Simulation summary

We ran HLE16 on Na4BaAs2 (space group R-3m) (+2% (10-10) biaxial strain) and found that its hole mass (harmonic mean over directions) is 0.517 m_e.

We ran DFT (PBEsol) on La2STeH2 (space group P-3m1) (+3% [1-100] uniaxial strain) (remark: doubtful) and found that its hole mass (harmonic mean over directions) is 0.642 m_e.

We ran r2SCAN+D3(BJ) on C4H5N3O2 (space group P1) (under 2 GPa) (remark: doubtful: it relaxed to a cell whose proportions differ from the given one's by over 8%) and found that its hole mass (harmonic mean over directions) is 1.623 m_e.

When open-framework silicon (Si24) (uniaxially strained by +1.6% along [001], zero transverse strain) is calculated with DFT (r2SCAN), the hole mass (harmonic mean over directions) is 0.295 m_e, the energy relative to the unstrained cell is 2.599 meV/atom and the uniaxial stress, positive in tension is 2.383 GPa. Experiment gives unstrained Si (phase not stated) a hole mass of 0.16 m_e (smallest effective mass).